1. Be2GeSiN4 (I-4), (110) facet: r2SCAN surface energy σ 2.51 J m⁻²
2. Ba6ZrS8 (Fm-3m): r2SCAN+rVV10 E_form -2.31 eV per atom
3. Zr3Bi2Te (Cmcm), (010) facet: r2SCAN (remark: on (010), with the saddle 0.82 eV below the gas) DFT-r2SCAN reaction barrier for H2O dissociation starting from the free molecule and clean surface 0.00 eV
4. YPt2Zn3 (P6/mmm), (21-30) facet: r2SCAN surface energy σ 1.45 J m⁻²
5. BiTiNbO6 (Pna2_1), (210) facet: r2SCAN molecular H2 adsorption energy (DFT, r2SCAN) -0.14 eV
6. ScTiN2 (R-3m): r2SCAN+rVV10 density 4.90 g cm⁻³, cohesive energy Ec 6.83 eV per atom, Fermi-level density of states 0.32 per eV per atom
7. Pt8Te (I4/mmm): r2SCAN E_form 0.03 eV per atom
8. K2ZrO3 (Pnma): r2SCAN E_form -2.69 eV per atom
9. LiPbInO4 (P4322), (101) surface: r2SCAN+rVV10 surface energy σ 1.34 J m⁻²
10. Sr2Ge2Bi (P4/mbm), (110) facet: RPBE adsorption energy of intact N2 (RPBE) -0.12 eV
11. RhPtBe2 (Fm-3m): r2SCAN shear modulus G 125 GPa, modulus of elasticity 319 GPa
12. HfZrTc2 (Fm-3m): r2SCAN+rVV10 density 11.22 g cm⁻³, energy relative to the most stable decomposition products 0 meV atom⁻¹, cohesive energy Ec 6.94 eV per atom, Fermi-level density of states 0.80 per eV per atom
13. Ca5Al6O14 (Cmc21): r2SCAN density 3.06 g cm⁻³, energy relative to the most stable decomposition products 0 meV atom⁻¹, cohesive energy Ec 6.18 eV per atom [lab value: density 3067 kg/m³ (X-ray density)]
14. MgHg4Se5 (I-4m2): HSE06 computed energy band gap 0.41 eV
15. In4Sb3P (I-42m): HSE06 computed minimum direct band gap 0.51 eV, computed Eg^SOC 0.31 eV
16. MgAl2Te4 (I-4): r2SCAN+rVV10 density 4.32 g cm⁻³, energy relative to the most stable decomposition products -18 meV atom⁻¹, cohesive energy Ec 3.43 eV per atom
17. Cs3SbI (C2/m), (001) facet: the study of adsorption in HSE06 (starting from r2SCAN+rVV10's structures) CO adsorption energy (HSE06) -0.04 eV
18. Ta7Ru6B8 (P6/m), (12-31) facet: BEEF-vdW, on RPBE's structures BEEF-vdW adsorption energy of CO -1.99 eV
19. HgPdP2O7 (C2/c): r2SCAN mean atomic volume 13.9 Å3/atom
20. Zr12Nb4C15O (R3m), spin-paired calculation: r2SCAN mean atomic volume 12.5 Å3/atom
21. Sn4Se3S (Pm), (001) facet: r2SCAN surface energy σ 0.13 J m⁻²
22. AgTe5 (Cmcm): r2SCAN+rVV10 elongation ratio of the Wulff shape 1.05, flatness of the minimum-surface-energy crystal shape 1.26, largest {hkl} Wulff area fraction 21 %, weighted surface energy γ̄ (Wulff shape) 0.343 J m⁻², energy of formation for a particle 5 nanometres in size 0.082 eV per atom, particle sphericity from the Wulff construction 0.94
23. Ga36PN35 (P3m1), start: r²SCAN: GW (G₀W₀@r2SCAN) computed energy band gap 3.12 eV
24. ZrCoSi (Pnma): r2SCAN+rVV10 specific surface energy of the easiest face in its most favourable termination 2.20 J m⁻²
25. LuY35Mo6O72 (P1): r2SCAN density 5.43 g cm⁻³, energy relative to the most stable decomposition products 1 meV atom⁻¹, cohesive energy Ec 6.95 eV per atom
26. MnCoAl2 (P4/mmm): r2SCAN, from the Fermi surface mean free-carrier plasma frequency ωpl 4.77 eV
27. ikunolite (Bi4S3) (R-3m): r2SCAN shear modulus G 12 GPa, modulus of elasticity 30 GPa
28. CdZn3Se4 (P-43m): r2SCAN+rVV10 density 5.43 g cm⁻³, energy relative to the most stable decomposition products 13 meV atom⁻¹, cohesive energy Ec 2.93 eV per atom
29. Ta3Cr3N (Fd-3m), (211) facet, spin-paired calculation: PBEsol surface energy σ 3.38 J m⁻²
30. Ho6TlGa2 (Immm), (011) facet: r2SCAN surface energy σ 1.25 J m⁻²
31. BaHCl3 (P2_1/c): an estimate of Ce³⁺'s light (r2SCAN+U ΔSCF and a learned potential's force constants) estimated Stokes shift of the Ce³⁺ emission 0.39 eV, estimated bandwidth of each component of the Ce³⁺ emission doublet at 300 K 241 meV
32. Zr3NbO (Pm-3m): r2SCAN magnetic moment 0.00 μB/atom